rev-vdW-DF2 predicts that the band of the antisymmetric B-H stretch of BH2 bonded to C and Si (one mode per cell) at the reacting site after the step BH3(g) → BH2* + H* (at the two atoms of one dimer (bare Si and bare C)) on Si(001)-2×1 surface without adsorbates (cell area 2.4 nm²) (remark: the product may have lower forms) has a bond length averaged over the stretching bonds of 1.206 Å.

r²SCAN+rVV10 on rescaled PBEsol geometries predicts that the (320) surface of WSi2 (C11b structure, unreconstructed, vicinal to (110)) (remark: not checked against measurements) has a surface energy of 2.9 J m-2.

transition-state theory on r²SCAN+rVV10 gives the reaction La-O + H2 → La-H + H-O of one molecule with one La-O bond in a-LaAlO3 (at a representative 2.5 Å La–O bond, with the attacked La coordinated by 8 O, and the leaving O by 1 Al and 3 La at 92°, 98° and 104° to that bond) (remark: not checked against measurements; a learned potential made the glass; other bonds change too; the search is unsure in glasses with a metal; includes the molecule's move from another atom, where it may react more easily; leaves out any barrier to the bond's final parting; no tunnelling or back reaction) a common logarithm of the rate constant in s⁻¹ at T = 400 °C, given a molecule neighboring the bond of 7.1 and a common logarithm of the rate constant in s⁻¹ at T = 900 °C, given a molecule neighboring the bond of 9.5.

r²SCAN predicts that an In atom (bonded to 6 O at 2.04 to 2.41 Å) in amorphous In2O3 (melt-quench model no. 5, without defects) (remark: such values missed their lab check, which had only other elements; a learned potential made the glass) has a ¹¹⁵In C_Q of -262 MHz and an asymmetry parameter of the nuclear quadrupole interaction of 0.16.

harmonic transition-state theory on optB88-vdW//rev-vdW-DF2 predicts that the elementary step CHCHCHCHC* → CHCHCHC* + CH* over Al/Cu-terminated η2-CuAl(001) with lattice axes ordered b < c < a (remark: the same calculation in rev-vdW-DF2 missed its lab check on barriers) has a log10 of the rate constant of the forward reaction in s⁻¹ at 200 °C of -1.4, a log10 of the rate constant of the forward reaction in s⁻¹ at 300 °C of 1.1, a log10 of the rate constant of the forward reaction in s⁻¹ at 400 °C of 2.8 and a log₁₀(k_−1/s⁻¹), reverse step, per site with θ = 1 for each reacting adsorbate, T = 300 °C of 3.8.

r²SCAN predicts that an Al-for-Ga substitution neighboring a Li-for-Zn substitution (Al_Ga–Li_Zn) in InGaZnO4 in #10 (no cation disorder, net spin moment per supercell 1 μB in charge state 0 and 0 μB in charge state -1) (remark: the pair isn't bound at some charges; depends on the cell's size; from an extrapolated curve; such barriers missed their lab check, and real ones can be far lower) has a classical activation energy for electron capture at charge 0, from the CC diagram of 1.13 eV, a Marcus barrier for conduction-band electron capture by the 0 charge state of 1.68 eV, a classical barrier for hole capture at charge state -1 (configuration-coordinate diagram) of 0.03 eV and a ΔE_b for h⁺ capture (Marcus), initial charge state -1 of 0.04 eV.

DD-r²SCAN gives La on Hf's site in HfZrO4 in Pc (net spin 3 μB at charge +2 and 2 μB at charge +1) (remark: the same atoms are lower as another defect; the spin is unsure) a ΔQ (+2/+1) of 3.18 amu^½ Å and a maximum atomic displacement between charge states +2 and +1 of 0.16 Å.

RPBE//rev-vdW-DF2 predicts that the reaction Rh(C2H4)2(acac)* → Rh(CH3C(O)CHC(CH2)O)(C2H4)2* + H* on Rh(111) precovered with 15.9 Si per nm² (1.57 nm² cell, acac: acetylacetonate) (remark: the reactant is unbound in this method, so this means little) has a reaction barrier measured from the adsorbed reactant of 2.05 eV.